Computed values

Crystal; Space group; System; Theory; Electron work function [eV]
Ta2V2C3; C2/m; (001) surface; DFT-r2SCAN; 3.77